Computed values

We ran HSE06 on r2SCAN geometries on an In atom (neighbours O at 2.06, 2.07, 2.28, 2.29 and 2.40 Å; nearest metal Ga at 3.21 Å; 1.85 Å from the defect) at an O vacancy (charge +2; the missing O was bonded to 1 In, 1 Ga and 1 Zn; nearest metals In at 1.9 Å, Zn at 2.0 Å, Ga at 2.5 Å, Ga at 3.1 Å and Ga at 3.3 Å) in amorphous InGaZnO4 (cooled at 270 K/ps) (remark: such values missed their lab check, which had only other elements; a learned potential made the glass) and found that its ¹¹⁵In quadrupolar coupling constant C_Q is -341 MHz and its electric field gradient asymmetry parameter is 0.52.